Q: What does LDA give for WNi2 [Immm]?
A: The G-modulus is 120 GPa and the Young's modulus E is 318 GPa.